| crystal | system | functional | remark | core-level Si 2p3/2 binding energy (from the vacuum level of the adsorbate-free surface, calibrated to one measured line) [eV] | core-level Si 2p3/2 binding-energy shift (relative to the substrate's own line) [eV] | initial-state part of the Si 2p3/2 shift (relative to the substrate's own line) [eV] | final-state (screening) part of the Si 2p3/2 shift (relative to the substrate's own line) [eV] |
|---|---|---|---|---|---|---|---|
| clean Si(100)-p(2×2) with buckled dimers | surface Si atom (bonded to 3 Si, and to C of the adsorbate; 0.3 Å below the adsorbate-free surface's top heavy atom) beside intact adsorbed acetylacetone (enol), coverage = 0.85/nm2 | r2SCAN ΔSCF on r2SCAN+rVV10 geometries | at best metastable, as a reacted form is lower | 104.25 | 0.01 | -0.15 | 0.16 |